First-principles data

r2SCANh run on ordered GeSb0.5P1.5 [Pnma] finished: magnetic moment = 0.00 μ_B/atom
HSE run on RbCd(NO2)3 [R3] finished: magnetic moment = 0.00 μ_B/atom
r2SCAN+rVV10 run on CsLiHfZrS5 [Cm] finished: magnetic moment = 0.00 μ_B/atom
GGA-PBE run on LaIrB [I4_1md] finished: magnetic moment = 0.00 μ_B/atom